Simulation summary

Formula & Space group & System & Theory & Result \\
\hline
RbYTe2 & R-3m & on the lattice of RbScTe2 & HSE06 & computed energy band gap 1.66 eV \\
trigonal SrLa & P-3m1 & - & r2SCAN-L & volume 45.5 Å^3/atom \\